{"formula": "BSb", "sg": "F-43m", "xc": "PBE+D3", "V/N [Å3/atom]": 17.9}
{"formula": "ordered Hf0.25Zr0.75O2", "sg": "P-42m", "case": "+2% (001) biaxial strain, out-of-plane dimension fixed", "xc": "PBEsol", "lowest q = 0 optical phonon frequency ν_opt (minus sign if imaginary) [1/cm]": 38.97, "average ε_∞": 5.498, "n_∞ (orientational average)": 2.345, "refractive index difference n_e − n_o": -0.169}
{"formula": "Pt5Co2Mn3", "sg": "P2/m", "case": "+1.12% shear, axes [001] and [010]", "xc": "SevenNet-l3i5 (machine-learned potential)", "ΔE vs. the undeformed cell [meV/atom]": 0.419, "shear stress component [GPa]": 0.855}
{"formula": "ordered InP0.2As0.8", "sg": "Cm", "case": "-4.5% isotropic strain within the (001) plane", "xc": "GFN1-xTB (tight binding)", "ΔE vs. the undeformed cell [meV/atom]": 22.30, "⟨σ_∥⟩ (tension positive) [GPa]": -2.843}
{"formula": "SnSi6C7", "sg": "R3m", "case": "ε = -2.25% along [0001], all other strain components zero", "xc": "GFN1-xTB (tight binding)", "computed direct band gap [eV]": 2.746}
{"formula": "GeSi2O6", "sg": "C222", "xc": "HSE06@PBE", "computed band gap [eV]": 6.57}
{"formula": "Zr4HfO10", "sg": "R-3m", "xc": "SevenNet-l3i5 (machine-learned potential)", "V/N [Å3/atom]": 11.3}
{"formula": "TiN", "sg": "Fm-3m", "case": "lattice fixed to that of ZrN", "xc": "optB88-vdW", "K_0 [GPa]": 83, "experiment": "unstrained TiN (cubic, Fm-3m): bulk modulus = 325 GPa"}
{"formula": "SnNiAgO4", "sg": "Imma", "xc": "r2SCAN", "computed band gap on the k-point mesh, which may exceed the true gap (0 if below 0.1 eV) [eV]": 0.00}
{"formula": "ordered In0.25Ga0.375Al0.375N", "sg": "Cm", "case": "[001] axis strained uniaxially by +1.5%", "xc": "PBE", "remark": "doubtful: the differences between the cells may be largely numerical noise or rounding", "electron band mass [mₑ]": 0.17}
{"formula": "zinc-blende LiBr", "xc": "PBEsol", "formation energy per atom [eV per atom]": -1.66, "experiment": "LiBr (Fm-3m): formation enthalpy = -350.2 kJ/mol, or -1.815 eV/atom (298 K)"}
{"formula": "half-Heusler BiCoZr", "case": "+1.5% isotropic strain within the (110) plane", "xc": "r2SCAN", "ΔE vs. the undeformed cell [meV/atom]": 6.103, "⟨σ_∥⟩ (tension positive) [GPa]": 3.271}